Simulation summary

gaseous cod, name: 1,5-cyclooctadiene by binary-encounter-Bethe (BEB) theory on Hartree-Fock orbitals with an ωB97M-V threshold (remark: not checked against measurements) → 10 eV total electron ionisation (EI) cross-section 0.294 Å², 12 eV total electron ionisation (EI) cross-section 0.996 Å², 15 eV total electron ionisation (EI) cross-section 2.68 Å², 20 eV total electron ionisation (EI) cross-section 6.60 Å², 30 eV total electron ionisation (EI) cross-section 12.7 Å², 50 eV total electron ionisation (EI) cross-section 17.9 Å²
single Ne atom on a pristine freestanding 1H-MoSe2 monolayer by HSE06-D3(BJ) on r²SCAN+rVV10 geometries (remark: r2SCAN+rVV10 missed its lab check on the few such cases measured) → physisorption energy E_phys (negative if exothermic) -0.043 eV, ΔE (in-pore well, vs. free gas) 7.10 eV
Kr + La system (two neutral atoms in free space), lowest electronic state found, relative to the separate atoms by scalar-relativistic Hartree-Fock (remark: not checked against measurements) → two-body interaction energy at 2.4 Å separation 3.079 eV, two-body interaction energy at 2.6 Å separation 1.673 eV, two-body interaction energy at 2.8 Å separation 0.929 eV, two-body interaction energy at 3 Å separation 0.542 eV, two-body interaction energy at 3.25 Å separation 0.307 eV, two-body interaction energy at 3.5 Å separation 0.194 eV
Ti(HCl)(NH2)Cp adsorbed on N/Ti-terminated TiN(100) by rev-vdW-DF2 (remark: some starts fell apart, so it may be short-lived) → net Bader charge of the adsorbate -0.10 e, ΔWF on adsorption, 1.07 nm² per adsorbate -0.14 eV, highest harmonic wavenumber of the adsorbate 3433 cm^-1
freestanding polar orthorhombic (Pmn2_1) HfO2 (110) slab with 8 cation layers, indexed on a 3.4 × 5.1 × 3.8 Å cell, bare by r²SCAN+rVV10 (remark: not checked against measurements) → ⟨d_M–O⟩ for surface μ_2-O 2.03 angstrom, average Bader charge of surface O_2c -1.29 e, ⟨d_M–O⟩ for surface μ_3-O 2.14 angstrom, average Bader charge of surface O_3c -1.33 e, ⟨d_M–O⟩ for surface μ_4-O 2.19 angstrom, average Bader charge of surface O_4c -1.34 e
α-cristobalite SiO2(101) surface with 4.9 single silanol groups per nm², band of the Si-O stretch of OH bonded to Si (mixed with the bend of OH bonded to Si; motion of the slab's own bonds; 4 modes per cell) at the reacting site before the step O-H* + GaMe3 → O-GaMe2* + CH4, 1.6 nm² cell by r²SCAN+rVV10 (remark: such values missed their lab check in r2SCAN+rVV10) → harmonic wavenumber of the lowest mode in the band 891 cm^-1, position of the band's highest-lying mode in the harmonic approximation 952 cm^-1
elementary step *HCl → *Cl + *H on the Hf/N-terminated (100) surface of HfN by harmonic transition-state theory on RPBE//rev-vdW-DF2 (remark: the program warned about an electronic state; probably too high; no saddle, as the path falls straight to the products; a reactant or product has no intact minimum) → log10 of the reverse reaction rate per site in s⁻¹ at unit coverages and 300 °C -9.2
beta-Si3N4 in P6_3/m, hexagonal, substitutional Nb impurity at the Si site, net spin 0 μB at charge -3 and 1 μB at charge -4, in a metastable form at charge -3 by hybrid DFT (HSE06) (remark: one charge is never the lowest (negative U); an unsure charge correction; such values missed their lab check) → E(q = -3, R_eq of q = -4) − E(q = -3, R_eq of q = -3) 0.76 eV, S_HR in charge state -3, from the geometry of charge state -4 14, effective mode energy in charge state -3, one-dimensional -3/-4 configuration coordinate 43 meV, E(q = -4, R_eq of q = -3) − E(q = -4, R_eq of q = -4) 0.75 eV, S_HR in charge state -4, from the geometry of charge state -3 14, effective mode energy in charge state -4, one-dimensional -3/-4 configuration coordinate 42 meV